Computed values

| crystal | space group | system | functional | remark | result | measured |
|---|---|---|---|---|---|---|
| ZrNbAl | P4/nmm | - | SCAN | - | density of states within about 0.4 eV of the Fermi level 0.842 states/eV per atom | - |
| SbSeU | P4/nmm, tetragonal | - | r2SCAN | - | density of states within about 0.4 eV of the Fermi level 0.815 states/eV per atom; spin polarisation near the Fermi level 81.50 %; largest spin moment on one atom 2.596 μB | ordered moment = 1.5 μB (ZrSiS type, for U) |
| Co2Mn4SiSn | P-4m2, tetragonal | superlattice, 2/2 stacking | PBEsol | doubtful | density of states within about 0.4 eV of the Fermi level 0.736 states/eV per atom; spin polarisation near the Fermi level 38.01 %; largest spin moment on one atom 2.980 μB | - |
| TaSeS | P3m1 | 3 + 3 superlattice | r2SCAN+D3(BJ) | - | density of states within about 0.4 eV of the Fermi level 0.475 states/eV per atom | - |
| AuCdSc2 | P4/mmm, tetragonal | - | HSE06 | - | density of states within about 0.4 eV of the Fermi level 0.517 states/eV per atom; highest zone-centre vibration of the computed cell 234.1 cm⁻¹ | - |
| BaMgNSrZn | Pmmm, orthorhombic | superlattice, 3/3 stacking | HSE06 | - | density of states within about 0.4 eV of the Fermi level 0.572 states/eV per atom | - |
| CPSn2Ti4 | P-6m2, hexagonal | superlattice, 2/2 stacking | OFR2 | - | density of states within about 0.4 eV of the Fermi level 0.605 states/eV per atom | - |
| LuY | P-3m1, trigonal | superlattice, 2/2 stacking | PBEsol | - | density of states within about 0.4 eV of the Fermi level 1.550 states/eV per atom; shear modulus (Hill average) 31.23 GPa; Young's modulus (Hill average) 76.48 GPa; Poisson's ratio (Hill average) 0.224; longitudinal speed of sound in a polycrystal 3.434 km/s; transverse speed of sound in a polycrystal 2.047 km/s | - |
| AlFe3Ge2 | P4/mmm, tetragonal | - | HSE12 | - | density of states within about 0.4 eV of the Fermi level 0.207 states/eV per atom | - |
| Ga2Pu | P6/mmm, hexagonal | - | r2SCAN | - | density of states within about 0.4 eV of the Fermi level 1.008 states/eV per atom; spin polarisation near the Fermi level 48.85 %; largest spin moment on one atom 5.329 μB | - |
| CeIrSi | I41md, tetragonal | - | PBEsol | - | density of states within about 0.4 eV of the Fermi level 2.271 states/eV per atom | - |
| CaCu4O6Pb | Pmm2, orthorhombic | superlattice, 1/1 stacking | TM | - | density of states within about 0.4 eV of the Fermi level 0.311 states/eV per atom | - |
| Cu3Ti | Pmmn | - | LDA | - | density of states within about 0.4 eV of the Fermi level 0.600 states/eV per atom | - |
| CrFeIr2 | P2/m, monoclinic | superlattice, 2/2 stacking | PBEsol | doubtful | density of states within about 0.4 eV of the Fermi level 1.004 states/eV per atom; largest spin moment on one atom 1.250 μB | - |
| FeHf3Se2Zr3 | P-62m, hexagonal | superlattice, 1/1 stacking | r2SCAN | - | density of states within about 0.4 eV of the Fermi level 0.712 states/eV per atom | - |
| cubic Laves phase Co2Ti | - | - | HSE06 | - | density of states within about 0.4 eV of the Fermi level 0.852 states/eV per atom | - |
| Ag2HfPd2Rh2Zr | Pmmm, orthorhombic | superlattice, 1/1 stacking | LDA | - | density of states within about 0.4 eV of the Fermi level 0.327 states/eV per atom | - |
| C2NbW | Pmm2, orthorhombic | superlattice, 1/1 stacking | mBEEF | - | density of states within about 0.4 eV of the Fermi level 0.556 states/eV per atom | - |
| BCCoSc | Pmm2, orthorhombic | superlattice, 1/1 stacking | r2SCAN | - | density of states within about 0.4 eV of the Fermi level 0.501 states/eV per atom; shear modulus (Hill average) 65.41 GPa; Young's modulus (Hill average) 172.8 GPa; Poisson's ratio (Hill average) 0.321; longitudinal speed of sound in a polycrystal 7.230 km/s; transverse speed of sound in a polycrystal 3.713 km/s | - |
| PdSc | Pm-3m, cubic | - | OFR2 | - | density of states within about 0.4 eV of the Fermi level 0.667 states/eV per atom | - |
| AgCo8Fe | P2/m, monoclinic | superlattice, 1/1 stacking | PBEsol | - | density of states within about 0.4 eV of the Fermi level 1.042 states/eV per atom; spin polarisation near the Fermi level -65.03 %; largest spin moment on one atom 2.640 μB | - |
| VAg2 | C2/m | - | PBEsol | - | density of states within about 0.4 eV of the Fermi level 0.684 states/eV per atom | - |
| Ir4GaSn2Pb | P-6m2 | 1 + 1 superlattice | SCAN+rVV10 | - | density of states within about 0.4 eV of the Fermi level 0.502 states/eV per atom | - |
| LaZr2Si | Cmcm | - | HISS | - | density of states within about 0.4 eV of the Fermi level 0.847 states/eV per atom | - |